DFT results

Formula  Symmetry  Case  Functional  Remark  Quadrupole coupling eQVzz/h of ²³Na [MHz]  Net spin on the atom (in its Voronoi cell) [electrons]
wurtzite zinc oxide  #186  pair made of a substitutional Na impurity at the Zn site and a substitutional S impurity at the O site, charge 0, spin 1/2, about C3v symmetry, nucleus: Na with 4 O at 2.13 to 2.54 Å and 1 S at 2.60 Å, part of the defect, 2.6 Å from the atom with the most spin  r2SCAN on HSE06 geometries  this charge is never the stable one  6.11  0.015
diamond cubic silicon  #227  pair made of an Au substitutional and Na at an interstitial site, charge +1, spin 1/2, about Cs symmetry, nucleus: Na with 9 Si at 2.52 to 2.84 Å and 1 Au at 2.68 Å, part of the defect, 4.47 Å from the atom with the most spin  HSE06  the ground state is unsure  -0.32  0.006
quartz (silica)  #154  pair made of a substitutional Sn impurity at the Si site and Na at an interstitial site, charge 0, spin 1/2, about C1 symmetry, nucleus: Na with 6 O at 2.19 to 2.42 Å, part of the defect, 2.89 Å from the atom with the most spin  PBEsol on HSE06 geometries  -  -3.50  0.001
wurtzite AlN  P63mc  Na on Al's site, charge 0, spin 1, about Cs symmetry, nucleus: Na with 4 N at 2.15 to 2.21 Å, part of the defect, 2.21 Å from the atom with the most spin  PBEsol on HSE06 geometries  -  -4.05  0.054
B1 magnesium oxide  -  pair made of a substitutional Na impurity at the Mg site and an O monovacancy, charge 0, spin 1/2, about C4v symmetry, nucleus: Na with 5 O at 2.21 to 2.22 Å, part of the defect, 4.27 Å from the atom with the most spin  DD-PBE0 on HSE06 geometries  -  4.23  0.109
diamond (carbon)  -  Na substitutional, charge 0, spin 3/2, about Td symmetry, nucleus: Na with 12 C at 1.90 to 2.57 Å, part of the defect, 1.9 Å from the atom with the most spin  PBEsol on HSE06 geometries  -  0.00  0.158